Computed values

## BiMg₂Ba₄AsSb₂ (space group Pm, No. 6)
DFT-PBEsol results
E_f: -0.90 eV/atom